First-principles data

The (110) facet of CoPtNiAl3 (#12) (14.6 Å film) was studied in PBE, where its mean distance to the nearest neighbour equals 2.463 Å, its distance between the film's outermost nuclei equals 13.29 Å and its shortest distance between two atoms equals 2.338 Å.

The (11-20) facet of CuGaS2 (#156) (7.5 Å film) was studied in PBEsol, where its mean distance to the nearest neighbour equals 2.233 Å, its distance between the film's outermost nuclei equals 6.437 Å and its shortest distance between two atoms equals 2.151 Å.

Within PBEsol, a (0001) film of Cu (about 10 Å thick, with Co for the outermost Cu) is found to have a mean distance to the nearest neighbour of 2.507 Å, a height between the outermost atoms of 8.232 Å and a distance from a replaced site to the nearest atom of the rest of the film of 2.502 Å.

The (11-20) facet of HfZrSe4 (#166) (9.9 Å film) was studied in PBEsol, where its mean distance to the nearest neighbour equals 2.618 Å, its distance between the film's outermost nuclei equals 9.128 Å and its shortest distance between two atoms equals 2.604 Å.

The (110) surface of Nb2W3 (C2/m) (4.3 Å film) was studied in PBEsol, where its mean distance to the nearest neighbour equals 2.506 Å, its distance between the film's outermost nuclei equals 2.788 Å and its shortest distance between two atoms equals 2.486 Å.

The (100) facet of Mg3ZnO4 (#139) (10.7 Å film) was studied in PBE, where its mean distance to the nearest neighbour equals 2.116 Å, its distance between the film's outermost nuclei equals 8.676 Å and its shortest distance between two atoms equals 2.092 Å.

A sheet of SnPtSe4 (C2/m) (1 layer) was studied in PBE+D3(BJ), where its mean distance to the nearest neighbour equals 2.558 Å, its height between the outermost atoms equals 3.038 Å, its lattice constant a equals 3.767 Å and its lattice constant b equals 6.507 Å.

Within PBEsol, the (110) surface of HfSiO4 (I41/amd) (7.0 Å film) is found to have a mean distance to the nearest neighbour of 1.722 Å, a distance between the film's outermost nuclei of 6.521 Å and a shortest distance between two atoms of 1.631 Å.